| Crystal | Space group | Theory | Superconducting transition temperature for μ* = 0.10 [K] | Superconducting transition temperature for μ* = 0.16 [K] |
|---|---|---|---|---|
| TaW3 | P2/m, no. 10 | PBEsol with spin–orbit coupling | 0.00 | 0.00 |
| B2 AlIr | - | r²SCAN | 0.00 | 0.00 |